DFT results

r²SCAN predicts that P substituting for Si at the coincidence interface of tetragonal WSi2(110) with Ti-terminated TiN(111) (one solute atom per 0.71 nm², matched at 4:9 surface cells, rotated by 0.2°, TiN strained by 1.2% and 0.4%) (remark: not checked against measurements; an idealized interface, with no sites tried inside the TiN; the conductor would break within itself first) has a ΔE_seg (substitutional site in bulk WSi2 → TiN fracture surface, < 0 if bound) of -1.48 eV. r²SCAN predicts that Cl substituting for W at the coincidence interface of tetragonal WSi2(110) with Si-terminated 3C-SiC(111) (one solute atom per 0.71 nm², matched at 4:9 surface cells, rotated by 0.2°, SiC strained by -1.7% and -2.5%) (remark: not checked against measurements; an idealized interface, with no sites tried inside the SiC; includes a transfer of charge that parted faces wouldn't have) has a ΔE_seg (substitutional site in bulk WSi2 → SiC fracture surface, < 0 if bound) of -8.35 eV. r²SCAN predicts that Si_W substitutional defect at the coincidence-site interface of tetragonal-phase WSi2(110) and Ta-terminated WC-structured TaN(0001) (one antisite atom per 0.71 nm², matched at 4:9 surface cells, rotated by 0.2°, TaN strained by 3.1% and 2.3%) (remark: not checked against measurements; an idealized interface, with no sites tried inside the TaN; the host has moments that may be an artifact; the conductor would break within itself first) has a fracture-surface segregation energy of an antisite atom in WSi2, from a bulk substitutional site to the WSi2 fracture surface, negative if bound of -4.80 eV.